With DFT-r2SCAN, we obtain for a (100)-oriented surface of MgCdSSe (space group Pmn2₁) (8.3 Å thin film) a surface energy γ of 0.45 J m⁻².